Cs2BaZn2Se3S [Cm] by DFT-HSE06 -> formation energy -1.35 eV/atom
FMnS [P3m1] by DFT-HSE06 (remark: not the ground state) -> calculated band gap 0.00 eV
calcium tin oxide CaSnO₃ [R3̄] by PET-OMAD-S (machine-learned potential) -> lowest optical phonon at the zone centre (negative if imaginary) 149.7 cm⁻¹, mean lattice thermal conductivity at 300 K 10.52 W/(m K), lattice thermal conductivity across the c axis at 300 K 11.43 W/(m K), lattice thermal conductivity along the c axis at 300 K 8.690 W/(m K), mean lattice thermal conductivity at 300 K with a single isotope of each element 10.68 W/(m K); vs expt.: CaSnO3 (Pnma): thermal conductivity 0.0302 W/(cm K), or 3.02 W/(m K) (317.9 K, specimen density 5.08 g/cm3, 0.57% water absorption, second run), thermal conductivity 3.27 W/(m K) (ceramic, 318.7 K, sample density 5.08 g/cm3, water absorption 0.57%, longitudinal heat flow), thermal conductivity 0.03 W/(cm K) (ceramic, 337.4 K, sample density 5.08 g/cm3, water absorption 0.57%, longitudinal heat flow)
B2 AlRu, under biaxial strain of +1.5% in the (110) plane by DFT-r2SCAN -> lowest optical phonon at the zone centre (negative if imaginary) 293.6 cm⁻¹
BrCl₅InLi₂Rb [P1] by DFT-r2SCAN -> density 2.728 g/cm³, mean distance to the nearest neighbour 2.607 Å, lattice constant a 6.473 Å, lattice constant b 6.483 Å, lattice constant c 8.536 Å, mean distance from Cl to its 3 nearest neighbours 2.564 Å
barium zirconium tin nitride Ba₂ZrSnN₄ [I4̄] by PET-OMAD-S (machine-learned potential) -> lowest optical phonon at the zone centre (negative if imaginary) 93.27 cm⁻¹
intermetallic Ta₂WMo [P4/mmm] by DFT-PBEsol -> elastic Debye temperature 300.5 K
intermetallic Hf₂VMo₂ [R3̄m], +3.6% axial strain in the [112̄0] direction by AM05 -> density of states within about 0.2 eV of the Fermi level 1.114 states/eV per atom
MgHfAgZn [F-43m] by DFT (LDA) -> volume 16.9 Å³/atom
CaIr2SiPb [I4mm] by N12 -> volume 19.4 Å³/atom
AlGaP2 [Pmn21] by DFT-r2SCAN -> mean electronic relative permittivity 7.995, long-wavelength refractive index (mean over directions) 2.828
SrZnOTe [P63mc] by DFT-r2SCAN -> mean electron effective mass 0.22 m_e